Formula, System, Method, Remark, Result
"HCl/In2O3(111) (bixbyite phase, coverage 10.1 nm⁻², clean starting surface)", 1.78 nm² surface cell, r2SCAN+rVV10, "a rebuilt layer, which a real surface needn't reach", "mean QTAIM (Bader) atomic charge in the starting surface, surface O subsequently bonded to 1 added H -1.26 e; Q_Bader (mean, after modification) of surface O bonded to 1 added H -1.28 e; ⟨d(O–In)⟩ of the intact back bonds before modification for surface O bonded to 1 of the added H atoms 2.161 Å; mean bond distance from surface O carrying 1 added H to its back-bonded In neighbours, intact bonds, after modification 2.219 Å"
isolated neutral F–S diatomic system, "lowest potential curve found, separated-atom asymptote set to zero", scalar-relativistic ωB97M-V, not checked against measurements, energy relative to the separated atoms at R = 0.35 Å 952.5 eV; energy relative to the separated atoms at R = 0.4 Å 683.7 eV; energy relative to the separated atoms at R = 0.45 Å 509.7 eV; energy relative to the separated atoms at R = 0.5 Å 392.6 eV; energy relative to the separated atoms at R = 0.6 Å 237.9 eV; energy relative to the separated atoms at R = 0.7 Å 132.5 eV
bare W(110), "bis(ethylbenzene)molybdenum adsorbed on a full inhibitor layer of acetic acid (bound by AcOH → C2H3O2* + ½ H2; 7.4 per nm²), 1.48 nm² cell", r2SCAN+rVV10, not checked against measurements, "molecular adsorption energy, E(surface + molecule) − E(surface) − E(molecule) -0.76 eV"
interstitial B at the metastable form of the coincidence interface of RuAl(110) with O-terminated α-quartz SiO2(0001), "area per solute 1.26 nm², supercell with 10:6 surface cells, rotation angle 0°, in-plane strains in SiO2 of 1.1% and -1%", RPBE, "the same calculation in r2SCAN missed its lab check; an idealized interface, with no sites tried inside the SiO2; the partner has distorted; the clean interface may be only metastable; the host has moments that may be an artifact; the interface was relaxed in a higher electronic state; the conductor would break within itself first; the fracture surfaces are metastable; the bare oxygen-rich face may have a lower form", "Rice-Wang change in work of separation per solute atom, solute on the RuAl fracture surface (negative if embrittling) -0.15 eV"
"hydroxylated ZrO2(-111) in the monoclinic phase, with 4.5 bridging OH/nm²", "tricarbonyl(trimethylenemethane)ruthenium adsorbed on a full inhibitor layer of butylphosphonic acid (bound by BuPO3H2 + OH* → PC4H10O3* + H2O; 4.5 per nm²), cell footprint 1.33 nm², gas pressure set to 10 Pa", transition-state theory on optB88-vdW//r2SCAN+rVV10, not checked against measurements; the reference layer relaxed to a lower form; with estimated vibrations, "log10 of the equilibrium fractional coverage by the intact molecule at 250 °C, ignoring reactions -6.8"
HfF4 in amorphous form, "ligand transfer F* + AlCl(CH3)2 → Cl* + AlF(CH3)2, which hands Cl to a top Hf atom (originally bonded to 6 F), 1.39 nm² surface cell", RPBE//r2SCAN+rVV10, r2SCAN+rVV10 missed its lab check on barriers; a barrierless path may exist; a lower path may exist; much of the barrier may be the way back from a partly reacted state; one site of one small amorphous model, energy of the TS referenced to the separated reactants 0.23 eV; reverse reaction barrier with the products still adsorbed 0.47 eV
dissociative electron attachment to gas-phase SiHF2I yielding F⁻ and SiHFI, -, B2GP-PLYP-D3(BJ)//ωB97X-D3(BJ), not checked against measurements, minimum energy thermochemically required for the reaction at 0 K 3.25 eV
"amorphous mixed oxide of indium, gallium and zinc in the atomic proportions 1:2:1", "Ga atom (neighbours O at 1.86, 1.91, 1.91, 2.03 and 2.20 Å; nearest metal Zn at 2.87 Å; 2.96 Å from the defect) at interstitial H (charge 0; as H on metal; nearest metals Zn at 1.9 Å, Ga at 2.7 Å, Ga at 3.0 Å, Ga at 3.2 Å and Zn at 3.4 Å)", LAK on r2SCAN geometries, a learned potential made the glass; the structure isn't a minimum in HSE06; the isotropic part lacks core polarization; this form is never the stable one in HSE06, A_iso(⁶⁹Ga) -32.7 MHz; smallest-magnitude ⁶⁹Ga A-tensor principal value -31.3 MHz; ⁶⁹Ga hyperfine coupling A_yy (intermediate-magnitude principal value) -32.6 MHz; largest-magnitude principal component of the gallium-69 hyperfine interaction -34.1 MHz